First-principles data

Calculations on one O2 molecule on free-standing graphene with a divacancy whose 4 rim atoms are replaced by O (at the transition state for passing through) with r2SCAN+rVV10 yield an out-of-plane distance of the mass center from the middle plane of the sheet of 0.00 Å, a COM-to-defect-center distance projected onto the sheet plane of 0.00 Å, a tilt angle of the molecular axis from the sheet normal of 26 deg, a net charge of the molecule from Bader analysis of -0.03 e, a closest O···O contact between the molecule and the sheet of 2.27 Å and a d(O–O) in the molecule of 1.222 Å.

With r2SCAN+rVV10, we obtain for one N2 molecule on free-standing monolayer h-BN with a 13-atom hole (the three rings about one B) whose 9 rim atoms each carry one H (in its physisorption well) an out-of-plane distance of the mass center from the middle plane of the sheet of 1.05 Å, a COM-to-defect-center distance projected onto the sheet plane of 0.08 Å, a tilt angle of the molecular axis from the sheet normal of 44 deg, a net charge of the molecule from Bader analysis of 0.00 e, a nearest N–H distance (N in the molecule, H in the sheet) of 2.70 Å and a d(N–N) in the molecule of 1.099 Å.